First-principles data

We ran rSCAN on BiTeF (space group P63mc, No. 186) and found that its electron band mass is 0.30 m_0. We ran PBEsol on HfGeSi4C6 (space group P3m1, No. 156) ((1,1) superlattice) and found that its electron band mass is 0.90 m_0. When Cs2MgCdBr6 (space group P-6m2, No. 187) ((2,2) superlattice) is calculated with PBEsol, the electron band mass is 0.38 m_0. When cubic LaAlO3 (space group Pm-3m) is calculated with mBJ (remark: doubtful), the electron band mass is 8.55 m_0. When GaBP2O8 (space group P-4, No. 81) ((1,1) superlattice) is calculated with PBEsol, the electron band mass is 0.64 m_0. We ran SCAN on Cd4S2TeSe (space group P-4m2) (1 + 1 superlattice) and found that its electron band mass is 0.10 m_0. We ran AM05 on NaLiBi2Te4 (space group Pmma, No. 51) ((2,2) superlattice) (remark: doubtful: the gap is so narrow that the bands may be inverted) and found that its electron band mass is 0.06 m_0. We ran rev-vdW-DF2 on Zn4TeSSe2 (space group P3m1, No. 156) ((3,3) superlattice) (remark: doubtful: the gap is so narrow that the bands may be inverted) and found that its electron band mass is 0.10 m_0. We ran PBEsol on SnPbSTe (space group Pm, No. 6) ((1,1) superlattice) and found that its electron band mass is 0.41 m_0. We ran GLLB-SC on PbTiO3 (space group Amm2, No. 38) and found that its electron band mass is 1.01 m_0. When Si2TeS3 (space group C2, No. 5) is calculated with optB88-vdW, the electron band mass is 0.52 m_0. When CuGaSeS (space group P-4) (2 + 2 superlattice) is calculated with PBEsol (remark: doubtful: the gap is so narrow that the bands may be inverted), the electron band mass is 0.05 m_0. We ran revPBE on CdZnSeS (space group Pmm2, No. 25) ((1,1) superlattice) and found that its electron band mass is 0.11 m_0. When SnGeSeS (space group Pm) is calculated with LDA, the electron band mass is 0.31 m_0. When Al2B2N2AsP (space group P3m1, No. 156) ((2,2) superlattice) is calculated with PBE, the electron band mass is 0.27 m_0. We ran LDA on InScGaAlO6 (space group R3) (2 + 2 superlattice) and found that its electron band mass is 0.35 m_0.